Simulation summary

Calculations on O6 Pb2 Sn1 Ti1 (P4/mmm, #123) with PBEsol yield a computed band gap of 1.8 eV.

Calculations on AuCuMn2Sb2 (Cm) (-0.5% uniaxial strain along [001]) with PBE yield a longest distance from Mn to its first shell of neighbours of 3.267 Å and a mean transverse strain of 0.195 %.